Calculated properties

Formula  Case  Theory  Remark  Result
amorphous Si3N4 with 4.3×10¹⁴ cm⁻² NH2 and 4.3×10¹⁴ cm⁻² NH  reaction N-H* + HfCl4 → N-HfCl3* + HCl at a full inhibitor layer of benzotriazole (bound by benzotriazole + NH2* → C6H4N3* + NH3; 3.4 per nm²), less one molecule per cell,, 1.16 nm² supercell  ωB97M-V//r2SCAN+rVV10  not checked against measurements; its edge-sharing tetrahedra may be unusually reactive; one patch of a glass that a learned potential made; the slab has a lower form  overall reaction energy, separated reactants to separated products 0.08 eV
reaction Mo((CH3)3CN)2(N(CH3)2)* → Mo((CH3)3CN)2* + N(CH3)2* on Mo(110)  -  optB88-vdW//rev-vdW-DF2  this method puts whole depositions too far uphill; a ligand is bound by another atom than usual  reaction energy with each species adsorbed separately -0.78 eV
clean ruthenium (0001) surface  reaction SiMe2Cl2 → C2H5Cl2Si* + H* (by C-H scission; SiMe2Cl2 = dichlorodimethylsilane), 1.01 nm² supercell  rev-vdW-DF2//r2SCAN+rVV10  not checked against measurements  reaction energy with the products still adsorbed and the surface annealed, referenced to the separated reactants -1.12 eV
cyclo[CH(O)CH2CHCHCHCH2CH2CH]_ad + O_ad → cyclo[CH(O)CH2CHCHCHCHCH2CH]_ad + OH_ad on the (111) surface of Cu  -  r2SCAN+rVV10//rev-vdW-DF2  not checked against measurements  reaction energy with each species adsorbed separately -0.47 eV
the reaction Al(CH3)3F* + RhF5* → Al(CH3)2F* + Rh(CH3)F5* on Rh(111)  -  optB88-vdW//rev-vdW-DF2  this method puts whole depositions too far uphill; a bond is so stretched that an adsorbate may be little more than its pieces; a pose with a barely broken bond is lower  reaction energy with each species adsorbed separately -0.79 eV
the reaction Ti(NH2)CpCl3* → Ti(NH2)CpCl2* + Cl* on N/Ti-terminated TiN(100)  -  RPBE//rev-vdW-DF2  this method puts whole depositions too far uphill  reaction energy with each species adsorbed separately 0.24 eV
Cu2O(100) with 5.6 bridging OH per 100 Å² (model for the native oxide on copper)  reaction O-H* + RuO4 → O* and (RuO4·H)*, 1.43 nm² supercell  HSE06-D3(BJ)//r2SCAN+rVV10  not checked against measurements; its electronic state is in doubt  reaction energy from the separated reactants to the adsorbed products -0.93 eV
hydrogenated amorphous silicon carbide (a-SiC:H, 42 at.% H, Si40C44H60 cell)  reaction Si-CH3 + HCl → Si-Cl + CH4 of one molecule with one Si-CH3 bond, at one 1.89 Å bond picked for a low product, with the attacked Si bonded to 4 C, and the leaving C to 3 H and 1 Si at angles of 104°, 109° and 122° to the bond  r2SCAN+rVV10  this method missed its lab check on reaction energies; the glass is a bond-switching model  overall reaction energy from the separated molecule and glass to the reacted glass and gaseous by-product (negative if exothermic) -1.36 eV